Calculated properties

DFT-r2SCAN gives indium vacancy near the Al2O3/In0.5Ga0.5As(110) interface (distance 2.6 Å into In0.5Ga0.5As from interface 2, (110) lower face of In0.5Ga0.5As meeting Al2O3, site coordinated by 4 As) (remark: one site in one model; one charge is only metastable; includes a wider rearrangement of the stack; the carrier is trapped on other atoms nearby; the defect moves or rebonds away from this site; not converged with the cell's size; an unsure charge correction; the same calculation in HSE06 missed its lab check) a transition level above valence band of In0.5Ga0.5As (-1/-2) of 0.78 eV.